Computed values

When YNiSi (Pnma) (at 300 K) is calculated with r2SCAN (remark: metallic, and in good metals electrons carry most of the heat; the lattice part leaves out scattering by electrons, so may be too high), the electronic thermal conductivity by Wiedemann Franz at 300 K is 17 W/(m K), the lattice thermal conductivity (a) is 3.6 W/(m K), the lattice thermal conductivity (b) is 5.4 W/(m K) and the lattice thermal conductivity (c) is 4.1 W/(m K).